First-principles data

crystal, symmetry, method, result
Co6AlGe, P4/mmm, r2SCAN, mean Bader effective charge QB of Co -0.32 e; mean Bader effective charge QB of Al 1.93 e; mean Bader effective charge QB of Ge -0.01 e
PaSbS4, C2/m, HSE06, calculated min. direct gap 2.13 eV; bandgap calculated with spin–orbit coupling (SOC) 1.78 eV; calculated minimum vertical band gap in the presence of SOC 1.92 eV